Computed values

Crystal, Space group, Theory, Remark, net spin moment [μB per atom]
Ni5Al6O14, P-1, r2SCAN, the magnetic order is undecided, 0.1
GaTiTaO6, P42nm, r2SCAN, -, 0.0